Compound, Space group, System, Theory, Remark, Si 2p XPS chemical shift relative to the defect-free host [eV], Initial-state contribution to the Si 2p core-level shift relative to the perfect crystal [eV], Screening contribution to the Si 2p binding-energy shift with respect to the pristine crystal [eV]
diamond cubic Si, Fd-3m, "Sn on Si's site next to interstitial N, charge +1, atom: Si with 1 N at 1.75 Å, 3 Si at 2.32 to 2.59 Å and 1 Sn at 2.71 Å, 1.8 Å from the defect", r2SCAN ΔSCF, such values missed their lab check; one k-point can split like atoms by about 0.3 eV; the frozen core may make Si's shifts 10 to 20% too large, 1.20, 1.14, 0.06